Simulation summary

Task: estimate the rSCAN result for monoclinic bismuth gallium oxide (BiGaO3) [No. 8].
Answer: hole eff. mass (directional harmonic avg.) 1.022 m_0

Task: estimate the r2SCAN+D3(BJ) result for a sheet of InSbS [C2/m] (1 layer).
Answer: hole eff. mass (directional harmonic avg.) 1.052 m_0

Task: estimate the HISS+SOC result for rhombohedral Cu4C4N4Se3S [No. 160].
Answer: hole eff. mass (directional harmonic avg.) 0.557 m_0

Task: estimate the r2SCAN+D3(BJ) result for an ultrathin sheet of monoclinic indium gallium selenide (InGaSe3) [No. 11] (number of layers: 2).
Answer: hole eff. mass (directional harmonic avg.) 0.439 m_0

Task: estimate the r2SCAN+D3(BJ) result for rhombohedral strontium platinum oxide (SrPtO3) [No. 148].
Answer: hole eff. mass (directional harmonic avg.) 3.762 m_0

Q: What does N12 give for monoclinic indium gallium selenide (In7GaSe8) [No. 8]?
A: The hole eff. mass (directional harmonic avg.) is 0.151 m_0.

Q: What does rVV10 give for an ultrathin sheet of monoclinic Bi2SSeI2 [No. 6] (number of layers: 3)?
A: The hole eff. mass (directional harmonic avg.) is 1.798 m_0.

Q: What does LDA+U+SOC give for monoclinic titanium manganese oxide (TiMnO4) [No. 13] (remark: not the ground state)?
A: The hole eff. mass (directional harmonic avg.) is 2.915 m_0, the largest local spin magnetic moment μ_spin is 2.992 μ_B and the largest magnitude of the atomic orbital moment μ_L is 0.021 μ_B.